[AM05] Mo1 S4 W1, two-dimensional structure, uniaxial Δa/a0 = +2%, with a the shortest lattice vector: ionization potential (IP) = 5.8 eV
[DFT-r2SCAN] HfS2, sheet: ionization potential (IP) = 6.7 eV
[DFT-PBEsol] CuGaBr4, sheet: ionization potential (IP) = 5.1 eV
[HSE06@PBE] Pb1 S1, two-dimensional structure: ionization potential (IP) = 4.7 eV
[rSCAN] S1 Se1 W1, two-dimensional structure, strained +3% along both in-plane axes (remark: doubtful): ionization potential (IP) = 5.2 eV
[DFT-PBE] Mo2S3Se, sheet (remark: doubtful): ionization potential (IP) = 6.0 eV
[DFT-PBE] Bi1 Sb1 Se3, two-dimensional structure (remark: doubtful): ionization potential (IP) = 5.7 eV
[DFT (LDA)] Bi2 Se2 Te1, two-dimensional structure: ionization potential (IP) = 6.1 eV
[DFT (LDA)] HfSSe, sheet (remark: doubtful): ionization potential (IP) = 5.8 eV
[DFT-HSE06] Co1 Nb1 S4, two-dimensional structure, uniaxial Δa/a0 = +1%, with a the shortest lattice vector (remark: doubtful: the step to a band edge, which was taken from another method's bands, may not hold here): ionization potential (IP) = 6.1 eV
[WC] Bi1 S9 Sb5, two-dimensional structure: ionization potential (IP) = 5.9 eV
[DFT (LDA)] S1 Se1 Zr1, two-dimensional structure: ionization potential (IP) = 5.9 eV